DFT results

When K2CeW3O12 [R-3m] is calculated with r2SCAN, the field gradient Vzz (K) is 0.50 ×10²¹ V/m², the field gradient's asymmetry (K) is 0.00, the quadrupole coupling size (K) is 0.732 MHz, the highest NQR line (K) is 0.366 MHz, the field gradient Vzz (Ce) is 4.41 ×10²¹ V/m² and the field gradient's asymmetry (Ce) is 0.00.
We ran r2SCAN on MgZr3Ir4 [R-3m] and found that its field gradient Vzz (Mg) is 0.24 ×10²¹ V/m², its field gradient's asymmetry (Mg) is 0.00, its quadrupole coupling size (Mg) is 1.16 MHz and its highest NQR line (Mg) is 0.347 MHz.
When Ba8PtP2 [C2/m] is calculated with r2SCAN, the field gradient Vzz (P) is -1.07 ×10²¹ V/m² and the field gradient's asymmetry (P) is 0.09.
We ran r2SCAN on GaAlBi [P-1] and found that its field gradient Vzz (Ga) is -6.72 ×10²¹ V/m², its field gradient's asymmetry (Ga) is 0.75, its quadrupole coupling size (Ga) is 27.8 MHz, its highest NQR line (Ga) is 15.1 MHz, its field gradient Vzz (Al) is 1.57 ×10²¹ V/m² and its field gradient's asymmetry (Al) is 0.87.
When AgMnO2 [Cmcm] is calculated with r2SCAN+U, the field gradient Vzz (O) is -4.19 ×10²¹ V/m², the field gradient's asymmetry (O) is 0.99, the quadrupole coupling size (O) is 2.59 MHz and the highest NQR line (O) is 0.687 MHz.
When Li3Ba2NbN4 [C2/c] is calculated with r2SCAN, the field gradient Vzz (Ba) is 10.8 ×10²¹ V/m², the field gradient's asymmetry (Ba) is 0.70, the quadrupole coupling size (Ba) is 61.5 MHz, the highest NQR line (Ba) is 33.2 MHz, the field gradient Vzz (Nb) is 1.42 ×10²¹ V/m² and the field gradient's asymmetry (Nb) is 0.32.
When BaLa2Ge2S8 [Cc] is calculated with r2SCAN+rVV10, the field gradient Vzz (Ba) is 6.20 ×10²¹ V/m², the field gradient's asymmetry (Ba) is 0.83, the quadrupole coupling size (Ba) is 35.4 MHz and the highest NQR line (Ba) is 19.6 MHz.
We ran r2SCAN on ScTi3Sn2C2 [P3m1] and found that its field gradient Vzz (Sc) is 1.68 ×10²¹ V/m², its field gradient's asymmetry (Sc) is 0.00, its quadrupole coupling size (Sc) is 8.93 MHz and its highest NQR line (Sc) is 1.91 MHz.
When octasulfur monoxide (S8O) [Pca21] is calculated with r2SCAN+rVV10, the field gradient Vzz (O) is 12.3 ×10²¹ V/m², the field gradient's asymmetry (O) is 0.17, the quadrupole coupling size (O) is 7.59 MHz and the highest NQR line (O) is 2.27 MHz.
We ran r2SCAN on FrV2S4 [Pnnm] and found that its field gradient Vzz (Fr) is -36.8 ×10²¹ V/m², its field gradient's asymmetry (Fr) is 0.01, its field gradient Vzz (V) is 5.82 ×10²¹ V/m², its field gradient's asymmetry (V) is 0.70, its quadrupole coupling size (V) is 7.32 MHz and its highest NQR line (V) is 1.49 MHz.
We ran r2SCAN on La2Rh3Bi2 [I213] and found that its field gradient Vzz (Bi) is -44.7 ×10²¹ V/m², its field gradient's asymmetry (Bi) is 0.00, its quadrupole coupling size (Bi) is 456 MHz and its highest NQR line (Bi) is 76.0 MHz.
We ran r2SCAN+rVV10 on K(NH3)2NH2 [C2221] and found that its field gradient Vzz (K) is -2.10 ×10²¹ V/m², its field gradient's asymmetry (K) is 0.81, its quadrupole coupling size (K) is 3.06 MHz and its highest NQR line (K) is 1.69 MHz.